compound & system & method & remark & nuclear quadrupole interaction constant C_Q(¹¹⁵In) [MHz] \\
\hline
a-InGaZnO₄ (cooling rate 3 K/ps) & In atom (bonded to 5 O; 3.89 Å from the defect) at an O vacancy holding two H (charge +2; as one H on metal and a hydroxyl; the missing O was bonded to 1 In, 1 Ga and 1 Zn; nearest metals In at 2.0 Å, Ga at 2.0 Å, Zn at 2.5 Å, Zn at 2.9 Å and Ga at 2.9 Å) & LAK on r2SCAN geometries & such values missed their lab check, which had only other elements; a learned potential made the glass & 244 \\